Computed values

Crystal; Symmetry; System; Functional; Remark; Result
In2Ga2S3Se; P3m1; +1.5% biaxial strain in the (0001) plane; HSE06@PBE; -; theoretical band gap 1.29 eV
Ge5Si3; P3m1; +3% biaxial strain in the (0001) plane; DFT (PBE); doubtful; energy relative to the unstrained cell 20.43 meV/atom
rubidium gold copper oxide (Rb2AuCuO2); C2/m; -; DFT (r2SCAN); -; elastic Debye temperature 140.2 K
TiNi2In; Fm-3m; +1.5% biaxial strain in the (001) plane, other dimensions held; DFT (r2SCAN); -; "mean distance to the nearest neighbour 2.656 Å; shortest distance from In to its first shell of neighbours 2.656 Å; longest distance from In to its first shell of neighbours 2.656 Å"
cobalt nickel telluride (CoNiTe2); R-3m; -; vdW-DF; -; theoretical band gap 0.00 eV
HfSiC2; P63mc; +1% biaxial strain in the (10-10) plane; DFT (PBEsol); -; "energy relative to the unstrained cell 2.496 meV/atom; mean in-plane stress, positive in tension 3.109 GPa"
GeSi5N8; I-4; -3% uniaxial strain along [110]; DFT (PBEsol); -; volume 9.7 Å³ per atom
tin molybdenum selenide (SnMoSe4); P2/m; -; DFT (LDA); -; density of states within about 0.2 eV of the Fermi level 0.539 states/eV per atom
AgCd2CCl; Imma; Ima2 order; r2SCAN+D3(BJ)-ATM; -; "hole mass (harmonic mean over directions) 1.118 m_e; energy relative to the P4mm order -11.09 meV/atom"
lithium tin nitride (Li2SnN2); P-3m1; +1.5% uniaxial strain along [0001]; TPSS; -; volume 10.3 Å³ per atom
Sr2HfZrO6; P4/mmm; -; PW91; -; theoretical band gap 3.34 eV
AlB2N2P; P3m1; -; PET-OMAD-S (machine-learned potential); -; volume 9.4 Å³ per atom